| crystal | case | method | remark | energy cost of desorbing the gaseous product from the surface [eV] |
|---|---|---|---|---|
| low-cristobalite SiO₂(101) with 4.9 single silanol groups per square nanometre | reaction O-SiMe3* + Zr(NMe2)4 → O-Zr(NMe2)3* + SiMe3(NMe2) (inhibitor's displacement; following O-H* + SiMe3(NMe2) → O-SiMe3* + HNMe2; the grafted Si is bonded to one O of the surface), 1.63 nm² simulation cell | ωB97M-V//r2SCAN+rVV10 | not checked against measurements; includes a rearrangement after desorption; other bonds change too | -0.63 |